Calculated properties

NbV2C (Cmcm) / linear response in r²SCAN / λ$_{ep}$ (r2SCAN): 0.24
hexagonal Rh$_8$Mo (P$\bar{6}$m2, hexagonal) / linear response in r²SCAN / λ$_{ep}$ (r2SCAN): 0.45
tetragonal Cr$_5$B$_3$ (I4/mcm, tetragonal) / linear response in r²SCAN / λ$_{ep}$ (r2SCAN): 0.55
orthorhombic Ti$_2$ScN (Cmmm, orthorhombic) / linear response in r²SCAN / λ$_{ep}$ (r2SCAN): 0.40
Pt3IrPr2 (R-3m) / linear response in r²SCAN / λ$_{ep}$ (r2SCAN): 0.68
orthorhombic NbTa$_2$C$_3$ (Immm, orthorhombic) / linear response in r²SCAN / λ$_{ep}$ (r2SCAN): 0.89
rhombohedral Ni$_2$AcGe (R$\bar{3}$m, rhombohedral) / linear response in r²SCAN / λ$_{ep}$ (r2SCAN): 0.34